{"formula": "Ta2HfC3", "sg": "I4/mmm", "xc": "rSCAN", "remark": "doubtful: it includes the strain energy of another functional's geometry", "enthalpy of formation [eV/atom]": -0.91}
{"formula": "O₇Sc₂Ti₂", "sg": "Fd-3m, No. 227", "xc": "PBEsol", "enthalpy of formation [eV/atom]": -3.30}
{"formula": "Sr2ZrPbO6", "sg": "I4/m", "xc": "SevenNet-0 (machine-learned potential)", "enthalpy of formation [eV/atom]": -2.49}
{"formula": "HfN₃TiZr", "sg": "P3m1, No. 156", "xc": "MACE-MPA-0 (machine-learned potential)", "enthalpy of formation [eV/atom]": -1.76}